diamond cubic Si (space group Fd-3m), Zn on Si's site next to interstitial C, charge -1, spin 1/2, about C2v symmetry, nucleus: Si with 4 Si at 2.33 to 2.36 Å, 3.19 Å from the atom with the most spin, mean of 4 alike / PBEsol on HSE06 geometries (remark: a lower, rearranged state exists; the isotropic part lacks core polarization) / isotropic ²⁹Si hyperfine coupling a -30.3 MHz / axial ²⁹Si hyperfine coupling b (A∥ = a + 2b) -2.75 MHz
clean (-111)-oriented monoclinic ZrO2 surface, Cl atom (bonded to 2 Zr of the surface; one of 2 alike) of the adsorbed product of the step HfCl3* → HfCl2* + Cl* (earlier: HfCl4 dissociates at its bond to Cl), adsorption density 0.75 nm⁻² / r²SCAN+rVV10 (remark: the product may have lower forms) / shortest bond length Cl-Zr (to the surface) 2.52 Å / longest bond length Cl-Zr (to the surface) 3.14 Å / height above the adsorbate-free surface's top heavy atom 0.8 Å
rutile-phase TiO2 containing 2 Al in place of Ti and 1 vacant O site per 16 formula units, lowest arrangement found, (100) film at -2% biaxial strain, space group Cm, the ideal rutile cell's axes, single domain at 0 K and fixed strain / PBEsol (remark: the same calculation in r2SCAN+rVV10 missed its lab check; the rutile cell can't hold a distortion that may lower it; the cell is polar, so this may be a frozen ferroelectric's response; undoped rutile TiO2 comes out much too soft) / permittivity between fields of ±1 MV/cm (normal to the film) 96.4 / polarization induced by 1 MV/cm (normal to the film, in the stiffer sense) 8.22 μC/cm² / energy density stored at 1 MV/cm (normal to the film, in the stiffer sense) 3.78 J/cm³
3C-SiC (F-43m) with In on 1.56% of the Si sites (7.6×10²⁰ cm⁻³), periodic array of neutral dopants, at the undoped r2SCAN lattice, no spin-orbit coupling / r2SCAN (remark: not checked against measurements; its carriers are neither clearly free nor bound; the valence band edge is ill-defined) / computed mean energy of the majority-spin impurity band in the gap (above the valence band edge) 0.05 eV / computed bottom of the majority-spin impurity band in the gap (above the valence band edge) -0.02 eV / computed top of the majority-spin impurity band in the gap (above the valence band edge) 0.13 eV / filling of the majority-spin impurity band in the gap 95 % / share on In of the majority-spin impurity band in the gap 9 % / share on In's neighbors of the majority-spin impurity band in the gap 23 %